Simulation summary

Crystal & Symmetry & Case & Functional & Result \\
\hline
NbHf$_{4}$N$_{4}$ & #87 & - & hybrid DFT (HSE06) & average DOS within approximately ±0.2 eV of the Fermi level 0.240 states/eV per atom \\
CuCoBa$_{4}$Si$_{6}$ & #42 & - & hybrid DFT (HSE06) & computed energy band gap 0.00 eV \\
Ta$_{2}$MgS$_{4}$ & #44 & at 4 gigapascals & DFT (r2SCAN) & computed energy band gap 0.30 eV \\
GeSi$_{6}$C$_{3}$ & #160 & at 4.5 gigapascals & vdW-DF & average DOS within approximately ±0.2 eV of the Fermi level 0.300 states/eV per atom \\